First-principles data

At the r2SCAN+rVV10 level, K1 P2 Pd1 Rb1 (Cmcm, no. 63) shows a cell volume per atom of 26.4 Å3/atom.